Computed values

Within r2SCAN meta-GGA, Sc4FeGa (space group P-1) is found to have an electrons per atom (filled shells, Sc 3d) of 1.8, a band centre from the Fermi level (filled shells, Sc 3d) of -1.35 eV, an electrons per atom (filled shells, Fe 3d) of 6.9, a band centre from the Fermi level (filled shells, Fe 3d) of -2.21 eV, an electrons per atom (filled shells, Ga 4s) of 1.3 and a band centre from the Fermi level (filled shells, Ga 4s) of -6.29 eV.
BaMnPtO6 (space group P312) was studied in r2SCAN meta-GGA, where its electrons per atom (filled shells, Ba 5p) equals 5.9, its band centre from the valence band top (filled shells, Ba 5p) equals -10.73 eV, its electrons per atom (filled shells, Mn 3d) equals 4.8, its band centre from the valence band top (filled shells, Mn 3d) equals -3.39 eV, its electrons per atom (filled shells, Pt 5d) equals 7.1 and its band centre from the valence band top (filled shells, Pt 5d) equals -4.88 eV.
Within r2SCAN meta-GGA, Ni3Zn2B (space group C2/m) is found to have an electrons per atom (filled shells, Ni 3d) of 8.9, a band centre from the Fermi level (filled shells, Ni 3d) of -2.26 eV, an electrons per atom (filled shells, Zn 3d) of 10, a band centre from the Fermi level (filled shells, Zn 3d) of -7.65 eV, an electrons per atom (filled shells, B 2p) of 2.8 and a band centre from the Fermi level (filled shells, B 2p) of -4.97 eV.
Within r2SCAN meta-GGA, K8(H6TeO6)(P8O24)·2H2O (space group P-1) is found to have an electrons per atom (filled shells, Te 5s) of 0.8, a band centre from the valence band top (filled shells, Te 5s) of -10.14 eV, an electrons per atom (filled shells, Te 5p) of 1.4, a band centre from the valence band top (filled shells, Te 5p) of -5.80 eV, an electrons per atom (filled shells, O 2p) of 5.0 and a band centre from the valence band top (filled shells, O 2p) of -2.51 eV.
Within r2SCAN meta-GGA, KTa3O6(TeO3)2 (space group Pbcm) is found to have an electrons per atom (filled shells, K 3p) of 6.0, a band centre from the valence band top (filled shells, K 3p) of -11.62 eV, an electrons per atom (filled shells, Ta 5d) of 2.3, a band centre from the valence band top (filled shells, Ta 5d) of -3.74 eV, an electrons per atom (filled shells, Te 5s) of 1.4 and a band centre from the valence band top (filled shells, Te 5s) of -7.80 eV.
Within r2SCAN meta-GGA, sodium scandium tetrafluoride (space group P3_1) is found to have an electrons per atom (filled shells, Sc 3d) of 1.0, a band centre from the valence band top (filled shells, Sc 3d) of -2.27 eV, an electrons per atom (filled shells, F 2p) of 5.6 and a band centre from the valence band top (filled shells, F 2p) of -1.39 eV.
Within r2SCAN+rVV10, NaGeI3 (space group P2_1/m) is found to have an electrons per atom (filled shells, Ge 4s) of 2.0, a band centre from the valence band top (filled shells, Ge 4s) of -6.34 eV, an electrons per atom (filled shells, Ge 4p) of 1.9, an electrons per atom (filled shells, I 5p) of 5.3 and a band centre from the valence band top (filled shells, I 5p) of -1.66 eV.
Fe2V3O8 (space group Cmc21) was studied in r2SCAN+U, where its electrons per atom (filled shells, Fe 3d) equals 5.7, its band centre from the valence band top (filled shells, Fe 3d) equals -7.02 eV, its electrons per atom (filled shells, V 3d) equals 3.1, its band centre from the valence band top (filled shells, V 3d) equals -3.10 eV, its electrons per atom (filled shells, O 2p) equals 5.0 and its band centre from the valence band top (filled shells, O 2p) equals -4.57 eV.
Within r2SCAN+U, Yb2CoOsO6 (space group P-1) is found to have an electrons per atom (filled shells, Os 5d) of 5.4, a band centre from the Fermi level (filled shells, Os 5d) of -5.30 eV, an electrons per atom (filled shells, O 2p) of 5.0 and a band centre from the Fermi level (filled shells, O 2p) of -4.98 eV.
Within r2SCAN meta-GGA, ScZnIn (space group P6_3mc) is found to have an electrons per atom (filled shells, Sc 3d) of 2.0, a band centre from the Fermi level (filled shells, Sc 3d) of -1.68 eV, an electrons per atom (filled shells, Zn 3d) of 9.9, a band centre from the Fermi level (filled shells, Zn 3d) of -7.57 eV, an electrons per atom (filled shells, In 5s) of 1.4 and a band centre from the Fermi level (filled shells, In 5s) of -6.19 eV.
Within r2SCAN meta-GGA, Ca2MnPt3Ga4 (space group P-4m2) is found to have an electrons per atom (filled shells, Mn 3d) of 5.5, a band centre from the Fermi level (filled shells, Mn 3d) of -3.20 eV, an electrons per atom (filled shells, Pt 5d) of 9.1, a band centre from the Fermi level (filled shells, Pt 5d) of -3.65 eV, an electrons per atom (filled shells, Ga 4s) of 1.3 and a band centre from the Fermi level (filled shells, Ga 4s) of -6.74 eV.
Within r2SCAN meta-GGA, Ca5Ag3 (space group I4/mcm) is found to have an electrons per atom (filled shells, Ag 4d) of 9.9 and a band centre from the Fermi level (filled shells, Ag 4d) of -5.03 eV.
Within r2SCAN+U, Mg14NiCrO16 (space group P4/mmm) is found to have an electrons per atom (filled shells, Ni 3d) of 8.4, a band centre from the Fermi level (filled shells, Ni 3d) of -4.50 eV, an electrons per atom (filled shells, Cr 3d) of 4.4, a band centre from the Fermi level (filled shells, Cr 3d) of -4.47 eV, an electrons per atom (filled shells, O 2p) of 5.5 and a band centre from the Fermi level (filled shells, O 2p) of -6.50 eV.
Within r2SCAN+U, Ca2Mn2Si4O11(OH)4·2H2O (space group C2) is found to have an electrons per atom (filled shells, Mn 3d) of 4.9, a band centre from the valence band top (filled shells, Mn 3d) of -3.87 eV, an electrons per atom (filled shells, H 1s) of 0.3, a band centre from the valence band top (filled shells, H 1s) of -7.98 eV, an electrons per atom (filled shells, Si 3p) of 0.9 and a band centre from the valence band top (filled shells, Si 3p) of -5.79 eV.
Within r2SCAN meta-GGA, Hf2FeGe (space group P2_1/m) is found to have an electrons per atom (filled shells, Ge 4p) of 3.2 and a band centre from the Fermi level (filled shells, Ge 4p) of -3.35 eV.
Within r2SCAN+rVV10, C11H19Cl2FeN2PS (space group P-1) is found to have an electrons per atom (filled shells, N 2p) of 3.4, a band centre from the valence band top (filled shells, N 2p) of -6.24 eV, an electrons per atom (filled shells, H 1s) of 0.6, a band centre from the valence band top (filled shells, H 1s) of -6.35 eV, an electrons per atom (filled shells, Fe 3d) of 6.3 and a band centre from the valence band top (filled shells, Fe 3d) of -3.04 eV.
Within r2SCAN meta-GGA, La2Ni4IrSn3 (space group P-4m2) is found to have an electrons per atom (filled shells, La 5d) of 2.2, a band centre from the Fermi level (filled shells, La 5d) of -2.51 eV, an electrons per atom (filled shells, La 4f) of 0.2, a band centre from the Fermi level (filled shells, La 4f) of -1.76 eV, an electrons per atom (filled shells, Ni 3d) of 8.9 and a band centre from the Fermi level (filled shells, Ni 3d) of -1.84 eV.
La2MgIn5 (space group I4/mmm) was studied in r2SCAN meta-GGA, where its electrons per atom (filled shells, In 5p) equals 1.9 and its band centre from the Fermi level (filled shells, In 5p) equals -2.29 eV.
Tl2SnTe5 (space group I4/mcm) was studied in r2SCAN+rVV10, where its electrons per atom (filled shells, Te 5s) equals 1.8, its band centre from the Fermi level (filled shells, Te 5s) equals -11.24 eV, its electrons per atom (filled shells, Te 5p) equals 4.2 and its band centre from the Fermi level (filled shells, Te 5p) equals -2.78 eV.
Within r2SCAN+U, LiGaUBr6 (space group P-31c) is found to have an electrons per atom (filled shells, Br 4p) of 5.3 and a band centre from the valence band top (filled shells, Br 4p) of -2.15 eV.
PaCoGeH (space group P-6m2) was studied in r2SCAN meta-GGA, where its electrons per atom (filled shells, Ge 4s) equals 1.2, its band centre from the Fermi level (filled shells, Ge 4s) equals -8.79 eV, its electrons per atom (filled shells, Ge 4p) equals 2.7, its band centre from the Fermi level (filled shells, Ge 4p) equals -2.74 eV, its electrons per atom (filled shells, H 1s) equals 1.0 and its band centre from the Fermi level (filled shells, H 1s) equals -6.11 eV.
Y2AgIn8 (space group P4/mmm) was studied in r2SCAN meta-GGA, where its electrons per atom (filled shells, In 5p) equals 2.0 and its band centre from the Fermi level (filled shells, In 5p) equals -3.27 eV.
CuGaAl2 (space group P4/mmm) was studied in r2SCAN meta-GGA, where its electrons per atom (filled shells, Cu 3d) equals 9.7, its band centre from the Fermi level (filled shells, Cu 3d) equals -4.10 eV, its electrons per atom (filled shells, Ga 4s) equals 1.2, its band centre from the Fermi level (filled shells, Ga 4s) equals -5.46 eV, its electrons per atom (filled shells, Ga 4p) equals 2.0 and its band centre from the Fermi level (filled shells, Ga 4p) equals -4.54 eV.
CoPt2Zn (space group Pmmm) was studied in r2SCAN meta-GGA, where its electrons per atom (filled shells, Co 3d) equals 7.6, its band centre from the Fermi level (filled shells, Co 3d) equals -2.67 eV, its electrons per atom (filled shells, Pt 5d) equals 9.2, its band centre from the Fermi level (filled shells, Pt 5d) equals -3.53 eV, its electrons per atom (filled shells, Zn 3d) equals 10 and its band centre from the Fermi level (filled shells, Zn 3d) equals -7.42 eV.
CrGeIrO6 (space group P4_2nm) was studied in r2SCAN+U, where its electrons per atom (filled shells, Ir 5d) equals 6.4, its band centre from the valence band top (filled shells, Ir 5d) equals -3.85 eV, its electrons per atom (filled shells, O 2p) equals 4.9 and its band centre from the valence band top (filled shells, O 2p) equals -4.13 eV.
Within r2SCAN meta-GGA, Sr3AuIn3Ge2 (space group P-62m) is found to have an electrons per atom (filled shells, Au 5d) of 9.6, a band centre from the Fermi level (filled shells, Au 5d) of -4.75 eV, an electrons per atom (filled shells, In 5s) of 1.3, a band centre from the Fermi level (filled shells, In 5s) of -5.44 eV, an electrons per atom (filled shells, In 5p) of 2.3 and a band centre from the Fermi level (filled shells, In 5p) of -2.73 eV.
Mg8IrBi2 (space group C2/m) was studied in r2SCAN meta-GGA, where its electrons per atom (filled shells, Ir 5d) equals 8.8, its band centre from the Fermi level (filled shells, Ir 5d) equals -2.69 eV, its electrons per atom (filled shells, Bi 6s) equals 1.9, its band centre from the Fermi level (filled shells, Bi 6s) equals -11.76 eV, its electrons per atom (filled shells, Bi 6p) equals 4.8 and its band centre from the Fermi level (filled shells, Bi 6p) equals -3.33 eV.
Within r2SCAN meta-GGA, Al5As2PSe3 (space group Pmm2) is found to have an electrons per atom (filled shells, Al 3p) of 1.7, an electrons per atom (filled shells, As 4s) of 1.4, a band centre from the valence band top (filled shells, As 4s) of -11.24 eV, an electrons per atom (filled shells, As 4p) of 3.9, a band centre from the valence band top (filled shells, As 4p) of -2.99 eV and an electrons per atom (filled shells, P 3p) of 4.0.
Au5In2Ga (space group P1) was studied in r2SCAN meta-GGA, where its electrons per atom (filled shells, Ga 4s) equals 1.4, its band centre from the Fermi level (filled shells, Ga 4s) equals -6.11 eV, its electrons per atom (filled shells, Ga 4p) equals 2.1 and its band centre from the Fermi level (filled shells, Ga 4p) equals -4.13 eV.
Mg2Co3Sb (space group R-3m) was studied in r2SCAN meta-GGA, where its electrons per atom (filled shells, Co 3d) equals 7.9, its band centre from the Fermi level (filled shells, Co 3d) equals -2.56 eV, its electrons per atom (filled shells, Sb 5s) equals 1.7, its band centre from the Fermi level (filled shells, Sb 5s) equals -11.16 eV, its electrons per atom (filled shells, Sb 5p) equals 4.1 and its band centre from the Fermi level (filled shells, Sb 5p) equals -5.02 eV.
Ti2VAlC (space group P4/mmm) was studied in r2SCAN meta-GGA, where its electrons per atom (filled shells, Ti 3d) equals 2.9, its band centre from the Fermi level (filled shells, Ti 3d) equals -2.22 eV, its electrons per atom (filled shells, V 3d) equals 3.8, its band centre from the Fermi level (filled shells, V 3d) equals -1.94 eV, its electrons per atom (filled shells, Al 3p) equals 2.6 and its band centre from the Fermi level (filled shells, Al 3p) equals -2.49 eV.
Ba2Sr3Al5Sn (space group P-6m2) was studied in r2SCAN meta-GGA, where its electrons per atom (filled shells, Sn 5p) equals 4.2 and its band centre from the Fermi level (filled shells, Sn 5p) equals -1.04 eV.